compound	space group	method	remark	computed E_gap [eV]
RbTlCdSe3	Cc	HSE06	-	1.63
YTc₂	Pnma	r2SCAN	-	0.00
Dy2MgGe2	P4/mbm	r2SCAN	4f levels left out	0.00
Li8TaNb7O24	R3	HSE06	-	5.04
Cs₂Co₂PtTe₆	P2₁/c	r2SCAN	-	0.37
MgAl2Ti3O10	P-1	HSE06	-	4.32
MoO(SO₄)	P2₁/m	r2SCAN+U	-	1.40
K₄Pt₃S₅	P6₃/mcm	r2SCAN	-	1.75